Simulation summary

## Fe15Ge8O36 (space group P-1)
r²SCAN+U results
Ge–O nearest-neighbor distance: 1.74 angstrom
Fe–O nearest-neighbor distance: 1.88 angstrom

## NaMg4V3O12 (space group I-42d)
r2SCAN results
effective hole mass parallel to the ab plane: 7.1 mₑ

## Zr4ZnGa3 (space group Pmm2)
r2SCAN results
remark: metallic, and in good metals electrons carry most of the heat
Pugh's ductility index (B/G): 1.73
speed of sound (longitudinal): 5.54 km/s
speed of sound (transverse waves): 3.17 km/s
Debye velocity: 3.52 km/s
Debye temperature θD: 391 K
κph,min: 0.92 W/(m K)

## CoCr3(PO4)6 (space group P1)
r²SCAN+U results
density of states at the Fermi level: 0.24 per eV per atom

## V2NiRh3 (space group Cmmm)
r2SCAN results
width of the hyperbolic region: 0.00 eV
interband ε2 averaged over 800–2500 nm: 66

## K3AuGe4 (space group Pmmn)
r2SCAN results
Pugh's ductility index (B/G): 2.12
speed of sound (longitudinal): 2.94 km/s
speed of sound (transverse waves): 1.58 km/s
Debye velocity: 1.76 km/s
Debye temperature θD: 168 K
κph,min: 0.35 W/(m K)

## ScZrS2 (space group R3m)
r2SCAN results
formation energy from the elements: -1.9 eV/atom

## BaIn(BO3)F2 (space group P63/m)
r²SCAN shifted to the HSE06 gap results
n(E ⊥ c) at 589 nm: 1.73
n (E ∥ c, λ = 589 nm): 1.67

## Ni2Pd4As3 (space group Amm2)
r2SCAN results
remark: metallic, and in good metals electrons carry most of the heat
Pugh's ductility index (B/G): 7.00
speed of sound (longitudinal): 4.34 km/s
speed of sound (transverse waves): 1.50 km/s
Debye velocity: 1.71 km/s
Debye temperature θD: 209 K
κph,min: 0.69 W/(m K)

## Ti3NbGe2C2 (space group P3m1)
r2SCAN results
shear elastic modulus: 103 GPa
Young's modulus E: 258 GPa
transverse contraction ratio: 0.26
density: 6.23 g/cm3
bulk modulus B: 176 GPa
elastic anisotropy (universal index): 0.30

## VMo5Al2 (space group P-4m2)
r2SCAN results
shear elastic modulus: 126 GPa
Young's modulus E: 319 GPa
transverse contraction ratio: 0.27
density: 8.16 g/cm3
bulk modulus B: 228 GPa
elastic anisotropy (universal index): 0.16

## Ba2PuHfO6 (space group R-3)
r2SCAN results
volume: 16 Å³ per atom